{"formula": "bare tungsten(110)", "case": "tetrakis(dimethylamido)hafnium adsorbed on a full inhibitor layer of iodoethane (bound by EtI → C2H4* + I* + ½ H2; 2.7 per nm²), less one molecule per cell,, 1.48 nm² cell", "xc": "r2SCAN+rVV10", "remark": "the reference layer relaxed to a lower form", "shortest distance from the molecule's H to the surface's W [Å]": 2.49, "precursor Hf height above the top non-hydrogen atom of the undisturbed layer [Å]": 2.9, "Q_Bader(adsorbate) [e]": -0.03}